At the perturbation theory (r2SCAN) level, Sr5Bi2O2 (P4/mmm) shows an electronic permittivity, as AMSET was given it of 7.4.
According to perturbation theory (r2SCAN), half-Heusler NbCoSn has an electronic permittivity, as AMSET was given it of 22.0.
According to perturbation theory (r2SCAN+U), La2MgTiO6 (P2_1/c) has an electronic permittivity, as AMSET was given it of 4.8.
According to perturbation theory (r2SCAN), Mg5CdO6 (C2/m) has an electronic permittivity, as AMSET was given it of 3.4.
According to perturbation theory (r2SCAN), Cu2InGaTe4 (I-4) (temperature: 600, bands: hse06, carriers: holes, doping: 19) has an electronic permittivity, as AMSET was given it of 11.8.
According to perturbation theory (r2SCAN), Cd2TeSe (R3m) has an electronic permittivity, as AMSET was given it of 7.2.
According to perturbation theory (r2SCAN), Sr5As3Cl (P6_3/mcm) has an electronic permittivity, as AMSET was given it of 7.7.
At the perturbation theory (r2SCAN) level, Mg2PbSiP4 (I-4) shows an electronic permittivity, as AMSET was given it of 9.4.
According to perturbation theory (r2SCAN), Al4C2SeS (I-4) has an electronic permittivity, as AMSET was given it of 6.3.
At the perturbation theory (r2SCAN) level, orthorhombic BiTaO4 shows an electronic permittivity, as AMSET was given it of 5.4.
According to perturbation theory (r2SCAN), Cd5SeS4 (I-4) (temperature: 600, bands: hse06, carriers: holes, doping: 19) has an electronic permittivity, as AMSET was given it of 5.7.
According to perturbation theory (r2SCAN), MgCdSe2 (Pna2_1) (temperature: 600, bands: hse06, carriers: electrons, doping: 19) has an electronic permittivity, as AMSET was given it of 5.1.
According to perturbation theory (r2SCAN), KLiO (Cmce) (temperature: 300, bands: hse06, carriers: electrons, doping: 19) has an electronic permittivity, as AMSET was given it of 2.8.
At the perturbation theory (r2SCAN) level, MgHgSi2P4 (I-4) shows an electronic permittivity, as AMSET was given it of 9.7.
According to perturbation theory (r2SCAN), Bi2O2Se (I4/mmm) has an electronic permittivity, as AMSET was given it of 10.9.
At the perturbation theory (r2SCAN) level, CaSb2Te4 (R-3m) shows an electronic permittivity, as AMSET was given it of 17.2.